Formula	System	Theory	Remark	Result
OH-terminated α-cristobalite SiO2(101) with 4.9 single Si-OH groups per nm²	band of the Si-O stretch of OH bonded to Si (mixed with the bend of OH bonded to Si; motion of the slab's own bonds; 5 modes per cell) at the reacting site before the step O-H* + HfCl4 → O-HfCl3* + HCl, cell area 1.6 nm²	r2SCAN+rVV10	-	average interatomic distance in the bonds that stretch 1.630 Å; Cartesian interatomic force constant along the bond 26.3 eV/Å²; contribution of the assigned motion to the band 50 %
bare Si(001)-2×1	band of the Si-H stretch of SiH bonded to three Si (one mode per cell) at the reacting site after the step SiH3CH3(g) → SiH2CH3* + H* (at neighbouring atoms of two dimers in one row (bare Si and bare Ge)), cell area 2.4 nm²	DFT (PBEsol)	the product may have lower forms	average interatomic distance in the bonds that stretch 1.509 Å